r2SCAN+rVV10 run on α-cristobalite SiO2(101) with surface densities of 2.4 × 10^14 cm⁻² OSiMe3 and 2.4 × 10^14 cm⁻² OH, etch step (*O)Si(CH3)3 + HCl(g) + H2O(g) → (*O)SiCl(CH3)2 + CH4(g) + H2O(g) (HCl replacing CH3, with H2O as the proton's relay), 1.63 nm² surface cell finished: r(Si-Cl) at the TS, bond formed = 3.53 Å, r(O-H) at the TS, bond formed = 1.03 Å, r(C-H) at the TS, bond formed = 1.24 Å, interatomic Cl-H distance in the activated complex (bond cleaved by the reaction) = 1.84 Å, interatomic O-H distance in the activated complex (bond cleaved by the reaction) = 1.50 Å, interatomic Si-C distance in the activated complex (bond cleaved by the reaction) = 2.00 Å
RPBE//rev-vdW-DF2 run on RhCl2 adsorbed on Rh(211) with a precoverage of 5.6 CO nm⁻², surface cell area 1.07 nm² (remark: the same calculation in rev-vdW-DF2 missed its lab check on clean surfaces) finished: formation energy relative to Rh(s), HCl(g) and H2(g) = -0.54 eV, ΔE_ads relative to the clean surface (positive = weaker adsorption) = 0.91 eV
PBEsol on r2SCAN+rVV10 geometries run on SrTiO3 in the perovskite structure with 3 La and 3 Al substituting for Sr and Ti, respectively, per 8 f.u., one quasirandom arrangement, vanishing stress tensor, sp. gr. P1, pseudocubic directions labeled so that a ≤ b ≤ c (remark: not checked against measurements) finished: a-axis Born effective charge averaged over the Ti atoms = 6.53 e, average Born effective charge of Ti along the b axis = 6.71 e, mean cc component of the Born effective charge tensor of Ti = 5.99 e, a-axis Born effective charge averaged over the Al atoms = 3.27 e, average Born effective charge of Al along the b axis = 3.25 e, mean cc component of the Born effective charge tensor of Al = 3.89 e
LC-ωPBE-D3(BJ)/SMD//B3LYP-D4 run on Si–Br bond-breaking reaction in water between HF and the Si(SiH3)3–Br cluster model of halogen-etched Si, 1 further explicit water, etchant at 1 mol/L, associative path (remark: this method missed its lab check; no saddle was found, so a constrained structure stands in for it) finished: ΔG of TS2 vs. separated reactants (Si–Br cleavage, 25 °C) = 95.5 kJ/mol
harmonic transition-state theory on rev-vdW-DF2 run on Al(CH3CH(CH2)CH3)F* decomposition to AlF* and CH3CH(CH2)CH3* on the Al termination of Al3Ti(110) (remark: this method missed its lab check on barriers) finished: log10 of the forward rate constant in s⁻¹ at 200 °C = 7.4, log10 of the forward rate constant in s⁻¹ at 300 °C = 8.6, log10 of the forward rate constant in s⁻¹ at 400 °C = 9.2, log10 of the reverse reaction rate per site in s⁻¹ at unit coverages and 300 °C = 13.1
ωB97M-V/SMD//B3LYP-D4 run on aqueous reaction of HF2⁻ and NH4⁺ with Si(NH2)3-NHSiH3 (a model cluster for Si3N4) that breaks the Si–N bond, 3 additional explicit water molecules, 1 M preassociated etchant, associative pathway (remark: this method missed its lab check; the change with temperature is unreliable; probably overstates the barrier, as another protonated group would leave first; ωB97M-V's Si-N barriers are far below those from measured etch rates) finished: free energy of activation ΔG_act (80 °C, max. rise from reactants or any prior minimum, even off-path) = 43.1 kJ/mol, base-10 logarithm of the per-bond Eyring rate in s⁻¹ at 80 °C and a pre-associated etchant concentration of 1 mol L⁻¹ = 6.5
PBE0-D3(BJ)//ωB97X-D3(BJ) run on gaseous Ti(C5Me5), name: (pentamethylcyclopentadienyl)titanium (remark: the doublet is spin-contaminated, so the true gap may differ much; a ground state's spin is unsure) finished: ΔE_elec (doublet − quartet) = 0.21 eV
r2SCAN+rVV10//rev-vdW-DF2 run on reaction SiI* → I* + Si* on Si/Ti-terminated C54-TiSi2(131) (axes a < b < c) (remark: not checked against measurements; the surface itself rearranges) finished: reaction energy relative to isolated adsorbed species, without coadsorbate interactions = -1.14 eV
ωB97M-V/SMD//B3LYP-D4 run on rupture of the Si–N linkage upon HF2⁻ attack on Si(NH2)F2–NH2 (a molecular model of silicon nitride) in aqueous media, 3 extra explicit H2O, [etchant] = 1 M, associative pathway (remark: this method missed its lab check) finished: electronic energy of the adduct (third intermediate) referenced to the infinitely separated reactants = -134.5 kJ/mol, TS4 electronic energy relative to infinitely separated reactants (Si-N bond scission) = -87.8 kJ/mol, E_elec(PC) rel. to isolated reactants = -187.6 kJ/mol
r2SCAN+rVV10 run on a 2-atom Rh cluster on Si(111), with one CH3 on each top Si atom (remark: this method missed its lab check; reactions weren't searched for, so a lower one may exist) finished: energy of the surface-bond-breaking configuration relative to the lowest-energy intact configuration = -4.03 eV
LAK run on Sc3P2 (Pnma), DFT-r2SCAN optimised structure, b0 < a0 < c0 finished: average Fermi velocity = 2.50 ×10⁵ m/s
LDA run on nonpolar orthorhombic Pbcn HfO2 co-doped with 3.12% Sc on the cation sublattice and 1.56% F on the anion sublattice, no applied stress, one SQS realization with cell contents Hf31ScO63F (remark: not checked against measurements) finished: total energy difference with respect to the polar Pca2_1 polymorph = 126.5 meV per formula unit